Computed values

- PrNi2Ge2(101) [I4/mmm, no. 139], outermost layer a half-occupied layer of Pr, subsurface Ni: DFT-r2SCAN average surface stress (fxx + fyy)/2 (positive in tension) 0.8 N/m
- Zn3BeTe4 [P-43m, no. 215], Te self-interstitial: r2SCAN+rVV10 with HSE06 band edges number of unpaired electrons (q = +1) 1, number of unpaired electrons (q = 0) 0.00, number of unpaired electrons (q = -2) 0.00
- monoclinic HfO2, Ag diffusing interstitially, q=+1: DFT-HSE06 barrier to long-range migration in three dimensions 2.56 eV
- cubic ZnTe, complex formed by a Cl-for-Te substitution and an Al-for-Zn substitution: DFT-r2SCAN (remark: Al_Zn–Cl_Te can rearrange into a lower defect) Eb (Al_Zn⁺ + Cl_Te⁺ ⇌ (Al_Zn–Cl_Te)²⁺, > 0 is attractive) -0.19 eV
- Zr2N2Se [P63/mmc, no. 194]: DFT-r2SCAN enthalpy of formation -1.89 eV per atom
- ordered Ba0.75Sr0.25TiO3 [I4mm, no. 107], O vacancy defect, site 8c at 0.25 0.25 0.48: r2SCAN with HSE06 band edges (remark: further charges may be stable; By its imaginary polar vibration the perfect crystal would distort at 0 K, and these numbers are for the undistorted form) number of unpaired electrons (q = +2) 0.00, number of unpaired electrons (q = +1) 1
- tetragonal rutile SnO2, complex formed by a N-for-O substitution and an Al-for-Sn substitution: DFT-HSE06 (remark: N_O(+5) can rearrange into a lower defect; N_O(+5) may not be converged; the host may rearrange around N_O(+5)) Eb (p-type limit, EF = Ev, > 0 is attractive) 3.90 eV
- double perovskite Sr2CrSbO6 [C2/m, no. 12], neutral Sr vacancy defect, Sr-rich: r2SCAN+U net moment change 0.0 Bohr magnetons